Computed values

formula & system & method & remark & result \\
\hline
hydroxylated monoclinic HfO$_2$($\bar{1}$11) slab with a terminal OH density of 2.3 nm⁻² and a bridging OH density of 2.3 nm⁻² & reaction [C4H9S]* + HfCl4 → Cl* + [C4H9S]HfCl3* at a full inhibitor layer of butanethiol (bound by BuSH + OH* → C4H9S* + H2O; 3.8 per nm²), A = 1.31 nm² per cell & optB88-vdW//r²SCAN+rVV10 & not checked against measurements & overall reaction energy, separated reactants to separated products 0.57 eV \\
dried amorphous SiO$_2$ surface exposing strained Si sites (free OH density 1.4 nm⁻²) & reaction [C4H9S]* + Ru(EtCp)2 → EtCp* + [C4H9S]Ru(EtCp) (Ru(EtCp)2 = bis(ethylcyclopentadienyl)ruthenium) at a full inhibitor layer of butanethiol (bound by BuSH → C4H9S* + H*; 0.7 per nm²), A = 1.45 nm² per cell & HSE06-D3(BJ)//r²SCAN+rVV10 & not checked against measurements; one patch of a glass that a learned potential made; the slab has a lower form & reaction energy from the separated reactants to the adsorbed products 0.89 eV; overall reaction energy, separated reactants to separated products 2.35 eV \\